(113)-oriented MnNi2Pt3 surface [Pmmm] by DFT (r2SCAN) => surface energy 1.73 J m-2
(11-23)-oriented AuK2 surface [P6_3/mmc] by r²SCAN+rVV10 => surface energy 0.10 J m-2
N13Ti12 [P-3m1] by r²SCAN+rVV10 => bulk modulus 297 GPa
Rh3Sc4Sn [R-3m] by DFT (r2SCAN) => enthalpy of formation -0.90 eV/atom